[DFT-PBEsol] WFeCo2P2 in Pmn2_1, orthorhombic, (100) facet, slab thickness = 5.4 Å: mean distance to the nearest neighbour = 2.219 Å, distance between the film's outermost nuclei = 4.120 Å, shortest distance between two atoms = 2.128 Å
[r2SCAN+rVV10] BaSrIrO4 in I4mm, tetragonal: volume = 14.5 Å³ per atom
[SevenNet-0 (machine-learned potential)] Ca4As2Se in P-6m2, hexagonal: elastic constant C11 = 37.99 GPa, elastic constant C12 = 43.64 GPa, elastic constant C13 = 22.71 GPa, elastic constant C33 = 60.22 GPa, elastic constant C44 = 9.76 GPa, highest zone-centre vibration of the computed cell = 225.2 cm⁻¹
[DFT-PBEsol] GaAlSb2 in Cm, monoclinic (remark: doubtful: it includes the strain energy of another functional's geometry): energy of formation = 0.04 eV per atom
[DFT-r2SCAN] Au4Ag, (001) film, t_film ≈ 7 Å, surface ∥ parent {110}_cubic, outermost Au → Pt: work function = 5.19 eV
[DFT-HSE06] Pb4SeS3 in Pm-3m, cubic: calculated band gap = 0.92 eV
[DFT-PBE] CaHfO2F2 in R3m, rhombohedral, neutral V(Ca), 24-site supercell, all Δμ = 0 relative to the elemental phases (remark: doubtful: it includes the strain energy of another functional's geometry): defect formation energy = 10.41 eV
[DFT-PBEsol] Fe6Co3PdNi2 in Cmmm, Ru substituting for Fe (next to 4 Co, 4 Fe and 4 Ni), 16.7% Ru: lattice constant a = 5.073 Å, lattice constant b = 15.23 Å, lattice constant c = 3.512 Å, mean distance from the doped site to its 12 nearest neighbours = 2.509 Å, change in volume per atom = 0.728 %